{"compound": "strontium aluminum arsenide Sr₃AlAs₃", "space_group": "Cmce, #64", "system": "neodymium incorporated on the strontium sublattice (Nd_Sr), 16g (0.18, 0.19, 0.87)", "method": "HSE06", "remark": "further charges may be stable; 4f levels left out", "transition level above valence band (+1/0) [eV]": 1.51, "transition level below conduction band (+1/0) [eV]": 0.08}
{"compound": "half-Heusler YPtSb", "system": "germanium incorporated on the antimony sublattice (Ge_Sb)", "method": "HSE06", "transition level above valence band (0/-1) [eV]": 0.01, "transition level below conduction band (0/-1) [eV]": 0.78}
{"compound": "chalcopyrite ZnGeAs2", "space_group": "I-42d", "system": "As vacancy", "method": "r2SCAN with HSE06 band edges", "remark": "further charges may be stable", "transition level above valence band (0/-1) [eV]": 0.26, "transition level below conduction band (0/-1) [eV]": 0.77}
{"compound": "sodium gallium oxide Na₈Ga₂O₇", "space_group": "P2₁/c, #14", "system": "gallium interstitial (Gaᵢ)", "method": "r2SCAN with HSE06 band edges", "transition level above valence band (+1/0) [eV]": 3.90, "transition level below conduction band (+1/0) [eV]": 0.08}
{"compound": "Hg2 P2 Se6", "space_group": "C2/c, #15", "system": "bromine incorporated on the selenium sublattice (Br_Se), crystallographic site 8f, atomic coordinates (0.21, 0.11, 0.16)", "method": "r2SCAN+rVV10 with HSE06 band edges", "transition level above valence band (+1/-1) [eV]": 1.16, "transition level below conduction band (+1/-1) [eV]": 0.73}
{"compound": "Sr4CaO5", "space_group": "I4/m", "system": "La on Sr's site", "method": "r2SCAN with HSE06 band edges", "remark": "further charges may be stable", "transition level above valence band (+1/0) [eV]": 4.87, "transition level below conduction band (+1/0) [eV]": 0.02}
{"compound": "In6WO12", "space_group": "R-3", "system": "C on O's site, site 18f at 0.02 0.18 0.88", "method": "HSE06", "remark": "further charges may be stable", "transition level above valence band (+4/-2) [eV]": 3.08, "transition level below conduction band (+4/-2) [eV]": 0.67}
{"compound": "B-Ta₂O₅", "system": "hydrogen incorporated on the oxygen sublattice (H_O), crystallographic site 8f, atomic coordinates (0.11, 0.45, 0.97)", "method": "r2SCAN with HSE06 band edges", "remark": "further charges may be stable", "transition level above valence band (+1/0) [eV]": 4.15, "transition level below conduction band (+1/0) [eV]": 0.54}
{"compound": "C1 Ho2 N6 Si4", "space_group": "P2₁/c, #14", "system": "aluminum incorporated on the silicon sublattice (Al_Si), reduced coordinates (0.18, 0.23, 0.66), position 4e", "method": "DD-RSH-CAM", "remark": "further charges may be stable; 4f levels left out", "transition level above valence band (+1/0) [eV]": 0.23, "transition level below conduction band (+1/0) [eV]": 4.78, "transition level above valence band (0/-1) [eV]": 0.74, "transition level below conduction band (0/-1) [eV]": 4.27}
{"compound": "Ga7AlO12", "space_group": "P-1", "system": "Cl on O's site, site 2i at 0.2 0.47 0.7", "method": "HSE06", "transition level above valence band (+1/0) [eV]": 4.34, "transition level below conduction band (+1/0) [eV]": 0.04}
{"compound": "cubic Sc₂O₃", "system": "aluminum incorporated on the scandium sublattice complexed with magnesium incorporated on the scandium sublattice (Al_Sc–Mg_Sc)", "method": "HSE06", "remark": "the host may rearrange around Al_Sc–Mg_Sc(+1); the host may rearrange around Al_Sc–Mg_Sc(+2)", "transition level above valence band (+2/+1) [eV]": 0.38, "transition level below conduction band (+2/+1) [eV]": 5.31}
{"compound": "strontium aluminum oxide Sr₂Al₆O₁₁", "space_group": "Pnnm, #58", "system": "oxygen vacancy (V_O), Wyckoff site 8h, x = 0.15, y = 0.95, z = 0.16", "method": "HSE06", "remark": "further charges may be stable", "transition level above valence band (+2/+1) [eV]": 3.24, "transition level below conduction band (+2/+1) [eV]": 2.70, "transition level above valence band (+1/0) [eV]": 3.59, "transition level below conduction band (+1/0) [eV]": 2.35}
{"compound": "aluminum nitride AlN", "system": "sulfur incorporated on the nitrogen sublattice complexed with silicon incorporated on the aluminum sublattice (S_N–Si_Al)", "method": "HSE06", "remark": "at or just beyond a band edge in HSE06", "transition level above valence band (0/-2) [eV]": 5.91, "transition level below conduction band (0/-2) [eV]": -0.31}
{"compound": "BaZnSnS4", "space_group": "Fdd2", "system": "Zn vacancy, site 16b at 0.07 0.13 0.21", "method": "r2SCAN+rVV10 with HSE06 band edges", "remark": "further charges may be stable", "transition level above valence band (+2/0) [eV]": 0.84, "transition level below conduction band (+2/0) [eV]": 2.57, "transition level above valence band (-1/-2) [eV]": 1.66, "transition level below conduction band (-1/-2) [eV]": 1.75}
{"compound": "BaAs2", "space_group": "Pc", "system": "Sn on As's site, site 2a at 0.9 0.35 0.71", "method": "HSE06", "transition level above valence band (+1/0) [eV]": 0.24, "transition level below conduction band (+1/0) [eV]": 0.58, "transition level above valence band (0/-1) [eV]": 0.39, "transition level below conduction band (0/-1) [eV]": 0.43}
{"compound": "pucherite (BiVO₄)", "system": "hydrogen in an interstitial position (Hᵢ)", "method": "r2SCAN with HSE06 band edges", "transition level above valence band (+1/0) [eV]": 2.62, "transition level below conduction band (+1/0) [eV]": 1.11}